Formula & Space group & Functional & Result \\
\hline
intermetallic TaPd$_{6}$Cu$_{5}$ & Cmmm, #65 & r²SCAN & volume 13.7 Å³ per atom \\
NaAlNbP$_{3}$O$_{12}$ & R3c, #161 & r²SCAN & electron mass (in the ab plane) 5.5 m_e; electron mass (along c) 5.2 m_e \\
cesium rhodium oxide (CsRh$_{2}$O$_{4}$) & Pmmn, #59 & r²SCAN & electrons per atom (filled shells, Cs 5p) 5.9; band centre from the Fermi level (filled shells, Cs 5p) -8.50 eV; electrons per atom (filled shells, Rh 4d) 7.2; band centre from the Fermi level (filled shells, Rh 4d) -2.63 eV; electrons per atom (filled shells, O 2p) 4.9; band centre from the Fermi level (filled shells, O 2p) -4.13 eV \\
intermetallic La$_{2}$PdPt$_{3}$Ga$_{2}$ & P3m1, #156 & r²SCAN & electrons per atom (filled shells, La 5d) 2.0; band centre from the Fermi level (filled shells, La 5d) -2.89 eV; electrons per atom (filled shells, La 4f) 0.2; band centre from the Fermi level (filled shells, La 4f) -2.41 eV; electrons per atom (filled shells, Pd 4d) 9.3; band centre from the Fermi level (filled shells, Pd 4d) -3.28 eV \\
GeO$_{2}$N & P2/m, #10 & r2SCAN+rVV10 & bulk over shear modulus 1.79; longitudinal sound speed 4.31 km/s; transverse sound speed 2.44 km/s; mean sound speed 2.71 km/s; Debye temperature 345 K; minimum lattice thermal conductivity 0.93 W/(m K) \\
potassium ytterbium bismuth arsenide (K$_{2}$Yb$_{2}$BiAs) & P4mm, #99 & HSE06 & calculated band gap 1.33 eV \\
sodium magnesium fluoride (Na$_{4}$MgF$_{6}$) & R$\bar{3}$c, #167 & r2SCAN shifted to the HSE06 gap & onset of direct absorption at 1 per μm 8.62 eV; calculated onset above band gap 0.12 eV; onset of direct absorption at 10 per μm 9.05 eV; direct absorption at 589 nm 0.00 per μm; efficiency of an ideal solar cell 0.5 μm thick by direct absorption 0.0 % \\
intermetallic La$_{3}$Ag$_{4}$Sn$_{2}$ & C2/m, #12 & r²SCAN & reflectance (450 nm) 42 %; reflectance (550 nm) 52 %; reflectance (633 nm) 53 %; reflectance (650 nm) 53 % \\
GaRhNiLaP & P4/nmm, #129 & r²SCAN & states at the Fermi level per eV per atom of its element (P 3p) 0.52 \\
calcium lead cadmium chloride (Ca$_{2}$PbCdCl$_{8}$) & P2/m, #10 & r2SCAN+rVV10 & electron effective mass 1.70 electron masses \\
barium neodymium tin sulfide (BaNdSn$_{2}$S$_{6}$) & Pmc2$_{1}$, #26 & r²SCAN & electron density of states mass 0.31 m_e; effective density of conduction states at 300 K 4.4e+18 per cm³; distance to the next conduction band 0.35 eV; hole mass 4.9 m_e; hole density of states mass 3.9 m_e; effective density of valence states at 300 K 2e+20 per cm³ \\
C$_{5}$H$_{4}$INO & Pna2$_{1}$, #33 & r2SCAN+rVV10 & calculated least direct gap 3.53 eV; calculated band gap with spin-orbit coupling 3.47 eV \\
lanthanum zinc oxide (La$_{5}$Zn$_{2}$O$_{2}$) & Ima2, #46 & r2SCAN+rVV10 & states at the Fermi level 0.54 per eV per atom \\
manganese iron zinc carbide (MnFe$_{2}$ZnC) & P4/mmm, #123 & r²SCAN & field gradient Vzz (Zn) 0.67 ×10²¹ V/m²; field gradient's asymmetry (Zn) 0.11; quadrupole coupling size (Zn) 1.97 MHz; highest NQR line (Zn) 0.590 MHz; field gradient Vzz (C) 0.45 ×10²¹ V/m²; field gradient's asymmetry (C) 0.49 \\
VRb$_{2}$Cl$_{4}$F & P4/mmm, #123 & r2SCAN+U+rVV10 & volume 27.3 Å³ per atom \\
lanthanum nickel zinc germanide (La$_{2}$Ni$_{6}$ZnGe) & C2/m, #12 & r²SCAN & permittivity at 633 nm (ε1) -8.4; permittivity at 633 nm (ε2) 20 \\